Compound & Symmetry & System & Theory & Result \\
\hline
Sr2ZrTaO6 & P-1 & - & PBEsol & density of states within about 0.4 eV of the Fermi level 0.224 states/eV per atom \\
Cu$_8$In & I4/mmm, no. 139 & (1 0 0) surface, 11.6 Å film & r2SCAN+D3(BJ) & work function 4.4 eV \\